Compound & Symmetry & Case & Functional & Result \\
\hline
CsH$_{2}$O$_{4}$Sb & P2$_{1}$ & biaxially strained by -2.25% in the (001) plane & PBE & distance from antimony to the furthest atom in its first coordination sphere 1.941 Å; ε$_{zz}$ (z normal to the (001) plane) 2.385 % \\
Ga2AsSb & Pmm2 & -1% biaxial strain in the (001) plane & PBE & distance from antimony to the furthest atom in its first coordination sphere 2.677 Å; ε$_{zz}$ (z normal to the (001) plane) 0.868 % \\
AsIn$_{3}$PSb & Imm2 & biaxially strained by +1.5% in the (100) plane & PBE & distance from antimony to the furthest atom in its first coordination sphere 2.844 Å; ε$_{zz}$ (z normal to the (100) plane) -0.947 % \\
In4Al2As5Sb & P1 & - & r2SCAN & distance from antimony to the furthest atom in its first coordination sphere 2.753 Å \\
ISSb & Pnma & - & PBE+D3(BJ) & distance from antimony to the furthest atom in its first coordination sphere 2.686 Å \\
Ga3AlSb4 & Cm & +1.2% biaxial strain in the (001) plane & PBEsol & distance from antimony to the furthest atom in its first coordination sphere 2.688 Å; ε$_{zz}$ (z normal to the (001) plane) -0.901 % \\
AlInSb$_{2}$ & Cm & uniaxial strain ∥ [001]: +1% & PBEsol & distance from antimony to the furthest atom in its first coordination sphere 2.832 Å; avg. transverse strain ε$_{T}$ -0.308 % \\
GeSb$_{4}$Se$_{8}$Sn & Cm & uniaxial strain ∥ [100]: +0.5% & PBE & distance from antimony to the furthest atom in its first coordination sphere 3.435 Å; avg. transverse strain ε$_{T}$ -0.162 % \\
In6AlAs5Sb2 & Cm & -1% uniaxial strain along [010] & PBEsol & distance from antimony to the furthest atom in its first coordination sphere 2.807 Å; avg. transverse strain ε$_{T}$ 0.278 % \\
Sb$_{4}$Se$_{3}$Te$_{3}$ & Pmn2$_{1}$ & - & PBE+D3(BJ) & distance from antimony to the furthest atom in its first coordination sphere 3.537 Å \\
Ni6In2BiSb & Pmm2 & -1% biaxial strain in the (100) plane & r2SCAN & distance from antimony to the furthest atom in its first coordination sphere 2.738 Å; ε$_{zz}$ (z normal to the (100) plane) 0.961 % \\
AsGaInSb & Pmm2 & biaxially strained by -0.8% in the (100) plane & PBEsol & distance from antimony to the furthest atom in its first coordination sphere 2.768 Å; ε$_{zz}$ (z normal to the (100) plane) 0.539 % \\
Ge$_{2}$Sb$_{2}$Se$_{2}$Te$_{3}$ & Cm & biaxially strained by -2.4% in the (001) plane & PBEsol & distance from antimony to the furthest atom in its first coordination sphere 3.096 Å; ε$_{zz}$ (z normal to the (001) plane) 1.346 % \\
TaSbO5 & Cmcm & at 3 GPa & PBE & distance from antimony to the furthest atom in its first coordination sphere 1.927 Å; volumetric change -4.152 % \\
As$_{3}$In$_{2}$PSb$_{2}$ & Pmm2 & - & PBEsol & distance from antimony to the furthest atom in its first coordination sphere 3.054 Å \\
BiI$_{2}$SbSe$_{2}$ & Pmn2$_{1}$ & biaxially strained by -2.25% in the (010) plane & PBE+D3(BJ) & distance from antimony to the furthest atom in its first coordination sphere 2.767 Å; ε$_{zz}$ (z normal to the (010) plane) 1.610 % \\
Ag5In3Sb4 & Pmm2 & - & PBEsol & distance from antimony to the furthest atom in its first coordination sphere 3.240 Å \\
ISbSe & Pnma & biaxially strained by +2.4% in the (100) plane & PBE+D3(BJ) & distance from antimony to the furthest atom in its first coordination sphere 3.166 Å; ε$_{zz}$ (z normal to the (100) plane) -1.887 % \\
AsGa$_{4}$Sb$_{3}$ & Cm & biaxially strained by +2% in the (001) plane & PBE & distance from antimony to the furthest atom in its first coordination sphere 2.735 Å; ε$_{zz}$ (z normal to the (001) plane) -1.426 % \\
InNi$_{2}$Sb & Pmn2$_{1}$ & uniaxial strain ∥ [100]: -1% & PBE & distance from antimony to the furthest atom in its first coordination sphere 2.625 Å; avg. transverse strain ε$_{T}$ 0.501 % \\
Bi$_{3}$In$_{4}$Sb & Amm2 & uniaxial strain ∥ [010]: -1.6% & PBEsol & distance from antimony to the furthest atom in its first coordination sphere 3.039 Å; avg. transverse strain ε$_{T}$ 0.715 % \\
Sb$_{3}$ScSe$_{3}$Te$_{3}$ & Cm & under 1 GPa pressure & PBE & distance from antimony to the furthest atom in its first coordination sphere 3.691 Å; volumetric change -9.150 % \\
Ag3In3SnSb & Pm & -1.2% biaxial strain in the (010) plane & r2SCAN & distance from antimony to the furthest atom in its first coordination sphere 2.968 Å; ε$_{zz}$ (z normal to the (010) plane) 1.860 % \\
Si5GeSb8 & Pm & +3% uniaxial strain along [100] & PBEsol & distance from antimony to the furthest atom in its first coordination sphere 2.727 Å; avg. transverse strain ε$_{T}$ -0.836 % \\